First-principles data

formula, space group, system, functional, remark, result
TaMoN2, P-6m2, "(11-20) facet, 5.7 Å film", PBEsol, -, N(E) within ~0.2 eV of EF 0.470 states/eV per atom
Hf4NbC2N3, Cm, "(010) facet, 9.0 Å film", vdW-DF3-opt1, -, N(E) within ~0.2 eV of EF 0.343 states/eV per atom
Hf4C3, R-3m, "(10-11) facet, 11.3 Å film", N12, -, N(E) within ~0.2 eV of EF 0.674 states/eV per atom
CaC6, R-3m, -, HSE06, -, N(E) within ~0.2 eV of EF 0.172 states/eV per atom
HfIn2, I41/amd, "(001) facet, 13.4 Å film", r2SCAN+SOC, -, N(E) within ~0.2 eV of EF 0.385 states/eV per atom
La8PdSn2, -, "(001)-oriented slab, about 13 Å thick (on the ordered crystal's own axes), with Lu for the outermost La", PBEsol, -, N(E) within ~0.2 eV of EF 1.061 states/eV per atom
Ta8Ag, I4/mmm, -, HSE06, -, N(E) within ~0.2 eV of EF 0.640 states/eV per atom
Ti2VSn2S10, C2/m, "2D sheet, 2 layers", LDA, -, N(E) within ~0.2 eV of EF 0.342 states/eV per atom; spin polarisation of the electronic states near the Fermi level 79.00 %; largest local magnetic moment (spin contribution) 0.939 Bohr magnetons
Ca3InGa, -, "(001) film, about 8 Å thick ({110} on the underlying tetragonal axes), with Li for the outermost Ca", HISS, -, N(E) within ~0.2 eV of EF 0.330 states/eV per atom
VSn2S6, R-3, "2D sheet, 2 layers", BEEF-vdW, -, N(E) within ~0.2 eV of EF 0.305 states/eV per atom
MoNi8, I4/mmm, -, PBEsol, -, N(E) within ~0.2 eV of EF 1.260 states/eV per atom; G_VRH 101.5 GPa; Young's modulus (Voigt–Reuss–Hill average) 267.2 GPa; elastic stiffness coefficient c11 410.6 GPa; elastic stiffness coefficient c12 114.4 GPa; elastic stiffness coefficient c13 203.6 GPa
ZrIr2In, I4/mmm, -, v2-sregTM, -, N(E) within ~0.2 eV of EF 0.248 states/eV per atom; average Fermi velocity 8.115 10⁵ m/s
LaIn, -, "(110)-oriented slab, about 14 Å thick, with Ga for the outermost In", PBEsol, -, N(E) within ~0.2 eV of EF 0.890 states/eV per atom
TiTaCN, R3m, "(11-20) facet, 9.2 Å film", r2SCAN, doubtful, N(E) within ~0.2 eV of EF 0.289 states/eV per atom
Sc3AsTe, P21/m, "(100) facet, 6.4 Å film", r2SCAN+SOC, -, N(E) within ~0.2 eV of EF 1.074 states/eV per atom
Fe3SnGe, -, "(10-11)-oriented slab, about 8 Å thick (on the ordered crystal's own axes)", PBEsol, -, N(E) within ~0.2 eV of EF 0.790 states/eV per atom; spin polarisation of the electronic states near the Fermi level -8.14 %; largest local magnetic moment (spin contribution) 2.175 Bohr magnetons
BaCoNiP2, -, "(100)-oriented slab, about 8 Å thick, with Ca for the outermost Ba", HSE06, -, N(E) within ~0.2 eV of EF 0.332 states/eV per atom
CsCl-type OsAl, -, "(110) facet, 10.6 Å film", HSE06, -, N(E) within ~0.2 eV of EF 0.679 states/eV per atom
La4YGa5, P4/mmm, "(101) facet, 14.4 Å film", r2SCAN, -, N(E) within ~0.2 eV of EF 0.647 states/eV per atom
Au8Sn, I4/mmm, "(001) surface, 8.2 Å film", HSE12, doubtful, N(E) within ~0.2 eV of EF 0.169 states/eV per atom
PtPd5, C2/m, -, PBEsol, -, N(E) within ~0.2 eV of EF 2.084 states/eV per atom; G_VRH 59.19 GPa; Young's modulus (Voigt–Reuss–Hill average) 162.9 GPa; Poisson's ratio (Hill) 0.376; longitudinal sound velocity vl (polycrystalline) 4.653 km s⁻¹; vt (polycrystal) 2.073 km s⁻¹
CaIr2SiGe, P4/nmm, "(100) facet, 6.2 Å film", LDA, -, N(E) within ~0.2 eV of EF 0.521 states/eV per atom
V5Al2, C2/m, "(100) surface, 9.1 Å film", PBEsol, -, N(E) within ~0.2 eV of EF 0.965 states/eV per atom
ZrCoGa2, Cmcm, -, r2SCAN+rVV10, -, N(E) within ~0.2 eV of EF 0.463 states/eV per atom
DyPtSb, F-43m, -, MS0, -, N(E) within ~0.2 eV of EF 2.590 states/eV per atom; average Fermi velocity 0.482 10⁵ m/s; spin polarisation of the electronic states near the Fermi level -95.19 %; largest local magnetic moment (spin contribution) 4.697 Bohr magnetons
AuCu, Pm-3m, "(110) facet, 10.8 Å film", r2SCAN, -, N(E) within ~0.2 eV of EF 0.320 states/eV per atom
Au4Si, C2221, "(001) facet, 7.8 Å film", LDA, -, N(E) within ~0.2 eV of EF 0.355 states/eV per atom
Pd2CuSn4, R-3m, "(10-11) facet, 11.0 Å film", HSEsol, doubtful, N(E) within ~0.2 eV of EF 0.272 states/eV per atom
Ni5SiSe2, I4/mmm, "2D sheet, 1 layer", r2SCAN+D3(BJ), -, N(E) within ~0.2 eV of EF 0.563 states/eV per atom
YFe6Si6, P6/mmm, "(10-11) surface, 7.4 Å film", r2SCAN, -, N(E) within ~0.2 eV of EF 0.514 states/eV per atom; spin polarisation of the electronic states near the Fermi level -12.88 %; largest local magnetic moment (spin contribution) 2.656 Bohr magnetons
Ag7Cu2, R-3, "(0001) facet, 13.6 Å film", vdW-DF2, -, N(E) within ~0.2 eV of EF 0.293 states/eV per atom
CuSn2, -, "(001)-oriented slab, about 12 Å thick, with Sb for the outermost Sn", r2SCAN, doubtful, N(E) within ~0.2 eV of EF 0.266 states/eV per atom